formula, symmetry, functional, result
Cs₃Sm₃ZrS₈, "R3̄m, no. 166", r2SCAN+rVV10, in-plane (ab) hole effective mass 0.64 mₑ; effective mass of holes in the c direction 11 mₑ
Th₄PaO₁₀, "I4/m, no. 87", r2SCAN meta-GGA, in-plane (ab) hole effective mass 9.3 mₑ; effective mass of holes in the c direction 4.8 mₑ
Na2ScCrF8, Cmmm, r2SCAN+U, hole effective mass along a 33 mₑ
CsLiGd₂O₄, "Cmcm, no. 63", r2SCAN meta-GGA, effective mass of holes in the c direction 3.4 mₑ; hole effective mass along a 4.8 mₑ; m_h* along b 31 mₑ
AcHCl₂, "P2₁/m, no. 11", r2SCAN meta-GGA, hole effective mass m_h* at 7° from [001] 0.71 mₑ; m_h* along b 3.2 mₑ; hole effective mass at 7° from the a* axis 10 mₑ
C₈H₁₄Br₂N₂O₂, "P2₁/c, no. 14", r2SCAN+rVV10, hole effective mass m_h* at 6° from [001] 5.2 mₑ; m_h* along b 10 mₑ; hole effective mass at 6° from the a* axis 37 mₑ
AgCuZrSe₃, "P2₁/m, no. 11", r2SCAN meta-GGA, m_h* along b 0.22 mₑ; hole effective mass m_h* at 4° from [001] 0.60 mₑ; hole effective mass at 4° from the a* axis 4.7 mₑ
Na3TbTm2Te6, C2/m, r2SCAN+rVV10, m_h* along b 0.36 mₑ; hole effective mass along a 0.36 mₑ; out-of-plane hole effective mass (⊥ ab) 2.5 mₑ
Bi₃(Se₂O₅)(SeO₃)₃F, "P2₁, no. 4", r2SCAN meta-GGA, hole eff. mass (2° from a) 3.0 mₑ; m_h* along b 26 mₑ; hole effective mass at 2° from the normal to the ab plane 49 mₑ
K₂Na(CO₃)(HCO₃)·2H₂O, "Pnma, no. 62", r2SCAN+rVV10, hole effective mass along a 13 mₑ; effective mass of holes in the c direction 14 mₑ
ZnMnSi₂O₆, "C2/c, no. 15", r2SCAN+U, hole effective mass m_h* at 3° from [001] 7.2 mₑ
Na₇Co₂O₆, "Cc, no. 9", r2SCAN+U, m_h* along b 34 mₑ